Computed values

* reaction Rh(MeCp)(chd)* + O* → Rh(chd)* + cyclo[C(CH3)(O)CHCHCHCH]* on Rh(211) precovered with 7.9 O per nm², 1.78 nm² cell, chd: 1,3-cyclohexadiene: rev-vdW-DF2 (remark: this method missed its lab check on clean surfaces' barriers; the layer rearranges into a higher form than its reference, and a lower one may exist; an adsorbate's ring lies on the surface, and has nearly left its metal; the barrier may be too high, as the path starts above the reactants' lowest state; the barrier may be too low, as DFT didn't follow the whole path; DFT didn't follow the whole path) activation barrier from the separately adsorbed reactants 2.22 eV